CpH adsorbed on bare Ir(111), coverage 0.98 per nm², intact; r2SCAN+rVV10; closest bonding distance of adsorbate C to surface Ir: 2.12 Å; largest change in C–C bond distance upon adsorption: 0.172 Å